Simulation summary

LDA (VWN) run on (110) tetragonal Pb2STe surface (space group P4/mmm), 12.6 Å film finished: calculated band gap = 0.5 eV
optB86b-vdW run on trigonal AlAs2Ga (space group P3m1), Zn replacing Al (Zn(Al)), under -0.8% of biaxial strain in the (0001) plane, 1 in 9 finished: calculated widest gap near the Fermi level = 0.670 eV, calculated gap between filled and empty levels = 0.000 eV
PBEsol run on (110) tetragonal BCa3N3 surface (space group P4/mmm), 5.0 Å film finished: surface energy = 0.7 J/m²
PW91 run on GaP, (110) film, about 12 Å thick, with As for the outermost P finished: ionization energy = 5.0 eV